{"formula": "Sc2Ga3N5", "sg": "Imm2", "xc": "r2SCAN", "m_e* [m0]": 0.82}
{"formula": "Sr2ZnPAs", "sg": "P21/m", "xc": "r2SCAN+D3(BJ)", "m_e* [m0]": 0.56}
{"formula": "tetragonal Tl2GaAl2N5", "sg": "No. 119", "xc": "r2SCAN", "remark": "doubtful: the gap is so narrow that the bands may be inverted", "m_e* [m0]": 0.05}
{"formula": "monoclinic MgCdHgTe3", "sg": "No. 8", "xc": "LDA", "m_e* [m0]": 0.06}
{"formula": "AgCr2BiBr8", "sg": "I422", "xc": "PBEsol", "remark": "not the ground state", "m_e* [m0]": 0.83}
{"formula": "rhombohedral cesium bromodichloride", "sg": "No. 166", "xc": "vdW-DF-cx", "m_e* [m0]": 1.03}
{"formula": "monoclinic TlAuI2", "sg": "No. 12", "xc": "WC", "m_e* [m0]": 0.50}
{"formula": "trigonal Be6S5O", "sg": "No. 157", "xc": "PBEsol", "m_e* [m0]": 0.50}
{"formula": "monoclinic Ca3AlGa2Si2NbO14", "sg": "No. 5", "xc": "r2SCAN+D3(BJ)", "remark": "doubtful", "m_e* [m0]": 1.84}
{"formula": "orthorhombic Mg3MoP4", "sg": "No. 31", "xc": "mBJ", "m_e* [m0]": 1.08}
{"formula": "KNa2SbO4", "sg": "I-42m", "xc": "HLE17", "m_e* [m0]": 0.71}
{"formula": "Ba2PtH4", "sg": "I4/mmm", "xc": "r2SCAN", "m_e* [m0]": 0.53}